rhombohedral MgBi₂Te₄ (R3̄m) by HSE06+D3 (remark: without LO-TO splitting) → highest Γ-point phonon frequency 219 cm-1
trigonal HfWTiN₃ (P3̄m1) by PET-OMAD-S (machine-learned potential) → cell volume per atom 10 Å3/atom
rhombohedral Cu₂SnCl₆ (R3̄) by HSE06+D3 → lattice parameter along the a axis 6.405 angstrom, c 18.34 angstrom, theoretical density 3.507 g/cm³, mean nearest-neighbour distance 2.279 angstrom
rhombohedral FrBe₂BO₃F₂ (R32), biaxial ε∥ = -1%, (0001) plane by r²SCAN → static dielectric constant κ 5
rhombohedral Mg₂CoZn₃ (R3̄m) by HISS → cell volume per atom 15 Å3/atom
rhombohedral Nb₂AuC (R3̄m), biaxially strained by +1.5% in the (101̄0) plane, cell otherwise fixed by AM05 → near-Fermi-level density of states (DOS, window half-width ≈ 0.2 eV) 0.508 states/eV per atom, avg. Fermi velocity vF 4.641 10⁵ m/s
rhombohedral Rb₃K₃TeS₂Se₃ (R3) by DFT-LDA → cell volume per atom 33 Å3/atom
hexagonal Zr₃Ti₃Ge₂As (P6̄2m), biaxial ε∥ = +2%, (0001) plane by PET-MAD-S 1.6 (machine-learned potential) → elastic strain energy 7.870 meV atom⁻¹, mean biaxial stress (tension positive) 3.322 GPa
tetragonal YSc₃Zn₄ (P4/mmm) by MS-B86bl → computed band gap 0.0 eV
trigonal WHfMoO₆ (P312) by rMS-RPBEl → cell volume per atom 12 Å3/atom
tetragonal LaAu₂ZnGa (I4̄m2) by GGA-PBEsol → E_form -0.6 eV/atom
orthorhombic TiNiB (Cmcm) by GGA-PBEsol → intrinsic resistivity at 300 K 16 μΩ-cm
AuAs (P-3m1) by rMS-RPBEl (remark: doubtful) → avg. Fermi velocity vF 8.451 10⁵ m/s
monoclinic SnPbCd₂SeTe₃ (Pm) by DFT-LDA → computed band gap 0.4 eV
monoclinic BaAg₂TiF₈ (P2/m), biaxial ε∥ = -0.75%, (100) plane by r²SCAN → computed Eg^dir 2.208 eV
monoclinic ordered InTeBr₀.₅I₀.₅ (Cm) by HSE06+D3 (remark: without LO-TO splitting) → highest Γ-point phonon frequency 240 cm-1
tetragonal FePt₃ (I4/mmm) by r²SCAN → near-Fermi-level density of states (DOS, window half-width ≈ 0.2 eV) 0.815 states/eV per atom, avg. Fermi velocity vF 3.293 10⁵ m/s, spin polarization near EF -20.38 %, maximum spin magnetic moment on a single atom 3.487 μB [lab value: FePt3 (Cu3Au type, Pm-3m): ordered moment 3.3 μB (for Fe, atomically ordered, neutron diffraction)]
SnCd3SSe3 (R3m), at 1.5 GPa by GGA-PBEsol (remark: without LO-TO splitting) → highest Γ-point phonon frequency 220 cm-1
K3InP2 (Ibam) by GGA-PBEsol → cell volume per atom 31 Å3/atom
rhombohedral ordered In₀.₈Al₀.₂As₀.₆Sb₀.₄ (R3m), biaxially strained by +1.5% in the (0001) plane, cell otherwise fixed by r²SCAN → wavenumber of the lowest-lying optical phonon at the Brillouin zone centre (negative if imaginary) 29.50 cm-1
orthorhombic Hf₃NbTa₄Ge₄ (Amm2) by HSE → near-Fermi-level density of states (DOS, window half-width ≈ 0.4 eV) 0.268 states/eV per atom
Ge3C (Imm2) by HSE → computed band gap 0.0 eV
HfTaCd (P4/nmm) by GAM → computed band gap 0.0 eV
Ti2LiSb3 (P-4m2) by r²SCAN → cell volume per atom 20 Å3/atom
hexagonal NaAlAsH (P6₃mc) by r²SCAN → computed band gap 2.5 eV
InGa5Se5S (Cm), at 1 GPa by MS-B86bl → computed band gap 1.2 eV
SbTaO4 (Pnc2) by DD-r²SCANH → computed band gap 4.5 eV [lab value: SbTaO4 (phase not stated): band gap 3.7 eV (powder)]
tetragonal Zr₂Co (I4/mmm), in the Ti₂Co lattice by r²SCAN → wavenumber of the lowest-lying optical phonon at the Brillouin zone centre (negative if imaginary) 178.7 cm-1
nine-layer rhombohedral BaRuO₃ by HSE → computed band gap 0.0 eV
monoclinic BaSrAu₂Sn (C2) by r²SCAN+D3(BJ) → near-Fermi-level density of states (DOS, window half-width ≈ 0.4 eV) 0.329 states/eV per atom
β-Ga₂O₃ by WC → computed band gap 2.2 eV [lab value: band gap 4.8 eV (approximate)]
orthorhombic Hf₃VO₈ (Immm) by HSE → maximum spin magnetic moment on a single atom 0.886 μB